[DFT-r2SCAN] LaAuPdGe2 in I-4m2: resistivity ρ at 300 K = 20.8 micro-ohm cm
[BEEF-vdW] Rh2PdZn3 in P4/mmm, at 8 GPa: V/N = 13.6 A^3/atom
[SCAN+rVV10] B6Ge in R-3m: enthalpy of formation = 0.07 eV atom⁻¹
[DFT-HSE06] ZnSb2 in Immm: density of states within about 0.2 eV of the Fermi energy = 0.441 states/eV per atom